First-principles data

MACE-MPA-0 (machine-learned potential) run on W2Nb2GeSi7 [P4mm] finished: shear modulus (VRH average) = 146.6 GPa, E_VRH = 361.3 GPa, elastic stiffness constant C11 = 354.0 GPa, elastic stiffness constant C12 = 154.0 GPa, elastic stiffness constant C13 = 129.2 GPa, elastic stiffness constant C33 = 510.1 GPa
PET-MAD-S 1.6 (machine-learned potential) run on osmium ruthenium phosphide (OsRuP4) [P2/m] finished: shear modulus (VRH average) = 142.5 GPa, E_VRH = 327.4 GPa, ν_H = 0.149, polycrystalline longitudinal sound velocity = 6.653 km s⁻¹, polycrystalline transverse sound velocity = 4.274 km s⁻¹, Debye temperature from elastic constants = 570.0 K
PBEsol run on Au4Se4IBr3 [P1] finished: shear modulus (VRH average) = 9.22 GPa, E_VRH = 23.74 GPa, ν_H = 0.287, polycrystalline longitudinal sound velocity = 2.066 km s⁻¹, polycrystalline transverse sound velocity = 1.129 km s⁻¹
LDA run on SnGeSeTe [P21/m] finished: shear modulus (VRH average) = 20.17 GPa, E_VRH = 50.76 GPa, ν_H = 0.258
PBEsol run on aluminum orthoarsenate [Cmcm] finished: shear modulus (VRH average) = 71.82 GPa, E_VRH = 176.6 GPa, ν_H = 0.229, polycrystalline longitudinal sound velocity = 6.879 km s⁻¹, polycrystalline transverse sound velocity = 4.077 km s⁻¹
PET-MAD-S 1.6 (machine-learned potential) run on yttrium scandium carbide (Y4Sc2C3) [C2/m] finished: shear modulus (VRH average) = 28.24 GPa, E_VRH = 70.48 GPa, ν_H = 0.248, polycrystalline longitudinal sound velocity = 4.532 km s⁻¹, polycrystalline transverse sound velocity = 2.624 km s⁻¹, Debye temperature from elastic constants = 311.0 K
Stillinger-Weber (force field) run on CdZn5S4Te2 [Cm] finished: shear modulus (VRH average) = 33.29 GPa, E_VRH = 88.22 GPa, ν_H = 0.325, polycrystalline longitudinal sound velocity = 5.165 km s⁻¹, polycrystalline transverse sound velocity = 2.629 km s⁻¹, Debye temperature from elastic constants = 305.6 K
PET-OMat-S (machine-learned potential) run on Zr-Ga-Al compound ZrGaAl2 [I4/mmm] finished: shear modulus (VRH average) = 73.23 GPa, E_VRH = 178.1 GPa, elastic stiffness constant C11 = 176.7 GPa, elastic stiffness constant C12 = 94.95 GPa, elastic stiffness constant C13 = 54.05 GPa, elastic stiffness constant C33 = 183.5 GPa
PBEsol run on In4GaPAs4 [Imm2] finished: shear modulus (VRH average) = 29.39 GPa, E_VRH = 75.74 GPa, ν_H = 0.289, Vickers hardness H_V from an empirical formula = 4.437 GPa, polycrystalline longitudinal sound velocity = 4.282 km s⁻¹, polycrystalline transverse sound velocity = 2.334 km s⁻¹
PET-MAD-S 1.6 (machine-learned potential) run on cesium beryllium arsenide (CsBeAs) [P-6m2] finished: shear modulus (VRH average) = 29.43 GPa, E_VRH = 70.30 GPa, total-energy difference E − E_C2/m = 93.48 meV/atom, ν_H = 0.194, polycrystalline longitudinal sound velocity = 4.110 km s⁻¹, polycrystalline transverse sound velocity = 2.532 km s⁻¹
PET-MAD-S 1.6 (machine-learned potential) run on GaAl2SbP2 [Cm] finished: shear modulus (VRH average) = 39.18 GPa, E_VRH = 98.48 GPa, ν_H = 0.257, Vickers hardness H_V from an empirical formula = 5.915 GPa, polycrystalline longitudinal sound velocity = 5.696 km s⁻¹, polycrystalline transverse sound velocity = 3.258 km s⁻¹
PET-OMat-S (machine-learned potential) run on Li-Pd-Ni compound LiPd2Ni9 [P-3m1] finished: shear modulus (VRH average) = 79.17 GPa, E_VRH = 205.6 GPa, elastic stiffness constant C11 = 306.1 GPa, elastic stiffness constant C12 = 118.6 GPa, elastic stiffness constant C13 = 91.94 GPa, elastic stiffness constant C33 = 311.1 GPa